Computed values

formula & symmetry & theory & remark & result \\
\hline
ScSrAs & I4/mmm & vdW-DF3-opt2 & - & density of states within about 0.4 eV of the Fermi level 1.094 states/eV per atom \\
HgCs & P-1 & vdW-DF3-opt1 & doubtful: it includes the strain energy of another functional's geometry & formation energy -0.27 eV per atom \\